DFT results

DFT (PBEsol) run on VNi2Ga (Fm-3m) finished: mean density of states in a window of roughly ±0.2 eV centred on EF = 0.907 states/eV per atom, ⟨vF⟩ = 2.303 10⁵ m/s
r2SCAN meta-GGA run on (101)-oriented Nb3IrPt2 surface (P4/mmm), 5.5 Å thick film finished: mean density of states in a window of roughly ±0.2 eV centred on EF = 1.017 states/eV per atom
r2SCAN meta-GGA run on LaTa2Ru3 (P4/mmm) finished: mean density of states in a window of roughly ±0.2 eV centred on EF = 0.634 states/eV per atom
DFT (PBEsol) run on (10-10)-oriented MgZrSb2 surface (P-3m1), 3.5 Å thick film finished: mean density of states in a window of roughly ±0.2 eV centred on EF = 0.698 states/eV per atom
TASK run on Zr2Ag4Zn3 (Fmmm) finished: mean density of states in a window of roughly ±0.2 eV centred on EF = 0.374 states/eV per atom
DFT (PBEsol) run on (001)-oriented YZn2Sn2 surface (Cmcm), 4.3 Å thick film (remark: doubtful) finished: mean density of states in a window of roughly ±0.2 eV centred on EF = 0.664 states/eV per atom
r2SCAN meta-GGA run on MnCoNi2 (I4/mmm) finished: mean density of states in a window of roughly ±0.2 eV centred on EF = 0.797 states/eV per atom, ⟨vF⟩ = 3.143 10⁵ m/s, DOS spin polarization near EF = -47.58 %, largest atomic spin magnetic moment = 3.372 μ_B
DFT-LDA run on ScHfSn, (100)-oriented film, thickness ≈ 8 Å, indexed as {110} in the underlying tetragonal cell finished: mean density of states in a window of roughly ±0.2 eV centred on EF = 0.991 states/eV per atom
TM run on (010)-oriented LaPtAuAl5 surface (Imm2), 10.9 Å thick film (remark: doubtful) finished: mean density of states in a window of roughly ±0.2 eV centred on EF = 0.435 states/eV per atom
vdW-DF3-opt2 run on (11-20)-oriented Ta2NbWC2 surface (P3m1), 4.6 Å thick film finished: mean density of states in a window of roughly ±0.2 eV centred on EF = 0.817 states/eV per atom
DFT (PBEsol) run on Mg6Pt2Ag (P-3m1), (10-11) surface, 7.2 Å film finished: mean density of states in a window of roughly ±0.2 eV centred on EF = 0.423 states/eV per atom
r2SCAN+rVV10 run on YRu2GeSi (I4mm) finished: mean density of states in a window of roughly ±0.2 eV centred on EF = 0.473 states/eV per atom
r2SCAN+SOC run on RuPtZnAl (F-43m), (110) surface, 12.7 Å film (remark: doubtful) finished: mean density of states in a window of roughly ±0.2 eV centred on EF = 0.477 states/eV per atom
PBEsol+SOC run on VCrRuGa (F-43m) (remark: doubtful) finished: mean density of states in a window of roughly ±0.2 eV centred on EF = 0.745 states/eV per atom, largest atomic spin magnetic moment = 2.074 μ_B, maximum absolute site-resolved orbital moment m_orb = 0.022 μ_B
OFR2 run on BaPdGe2 (R-3m) finished: mean density of states in a window of roughly ±0.2 eV centred on EF = 0.353 states/eV per atom, ⟨vF⟩ = 5.573 10⁵ m/s
r2SCAN+SOC run on (11-20)-oriented LaY2ScIn4 surface (R-3m), 13.1 Å thick film finished: mean density of states in a window of roughly ±0.2 eV centred on EF = 0.763 states/eV per atom
DFT (PBEsol) run on PdAuCuSn2, (11-20)-oriented film, thickness t ≈ 9 Å (ordered-cell indices), Bi substitution at the outermost Sn sites finished: mean density of states in a window of roughly ±0.2 eV centred on EF = 0.395 states/eV per atom
DFT (PBEsol) run on (001)-oriented Ni6Cu5Al surface (Immm), 16.0 Å thick film finished: mean density of states in a window of roughly ±0.2 eV centred on EF = 0.943 states/eV per atom
HISS run on (001)-oriented MoRh2 surface (Pnma), 16.4 Å thick film finished: mean density of states in a window of roughly ±0.2 eV centred on EF = 0.449 states/eV per atom
DFT (PBEsol) run on (110)-oriented MnP-type ZrTe surface, 6.7 Å thick film (remark: doubtful: the cells may differ in a second way, such as a distortion that only some of them made, so their differences needn't come from the stated change) finished: mean density of states in a window of roughly ±0.2 eV centred on EF = 0.716 states/eV per atom
DFT (PBEsol) run on (100)-oriented Nb2WSi2 surface (P4/mbm), 9.8 Å thick film finished: mean density of states in a window of roughly ±0.2 eV centred on EF = 0.550 states/eV per atom
r2SCAN meta-GGA run on BaPt2Ga2, (100)-oriented film, approximately 9 Å thick finished: mean density of states in a window of roughly ±0.2 eV centred on EF = 0.434 states/eV per atom
r2SCAN+rVV10 run on V5Cr4 (I4/mmm), (100) surface, 8.7 Å film finished: mean density of states in a window of roughly ±0.2 eV centred on EF = 1.123 states/eV per atom
r2SCAN meta-GGA run on Ca5AuZn4 (P4/mmm), (110) surface, 5.1 Å film finished: mean density of states in a window of roughly ±0.2 eV centred on EF = 0.588 states/eV per atom
r2SCAN meta-GGA run on (11-20)-oriented Hf2VCN2 surface (P3m1), 6.3 Å thick film finished: mean density of states in a window of roughly ±0.2 eV centred on EF = 0.481 states/eV per atom
r2SCAN+rVV10 run on Zr2Pd3NiAl2 (P3m1) finished: mean density of states in a window of roughly ±0.2 eV centred on EF = 0.597 states/eV per atom
HSE06 hybrid DFT run on (10-10)-oriented Hf3PtCu2Zn3 surface (P-62m), 5.9 Å thick film finished: mean density of states in a window of roughly ±0.2 eV centred on EF = 0.756 states/eV per atom
DFT (PBEsol) run on (100)-oriented ordered CdSe0.5Te0.5 surface (P4/nmm), 6.2 Å thick film finished: mean density of states in a window of roughly ±0.2 eV centred on EF = 0.367 states/eV per atom
MS-PBEl run on VW, (001)-oriented film, around 9 Å thick, {110} surface in the parent cubic setting, substitutional Ti on the outermost V sites finished: mean density of states in a window of roughly ±0.2 eV centred on EF = 1.031 states/eV per atom
HISS run on Pt2Ni2Cu5Al (C2), (100) surface, 4.2 Å film finished: mean density of states in a window of roughly ±0.2 eV centred on EF = 0.274 states/eV per atom
HSE06 hybrid DFT run on SrPtIn, (001)-oriented film, thickness t ≈ 14 Å (ordered-cell indices), Au substitution at the outermost Pt sites finished: mean density of states in a window of roughly ±0.2 eV centred on EF = 0.471 states/eV per atom
DFT (PBEsol) run on (101)-oriented Co2CuAl3 surface (P4/mmm), 8.1 Å thick film finished: mean density of states in a window of roughly ±0.2 eV centred on EF = 0.667 states/eV per atom, DOS spin polarization near EF = -13.64 %, largest atomic spin magnetic moment = 0.867 μ_B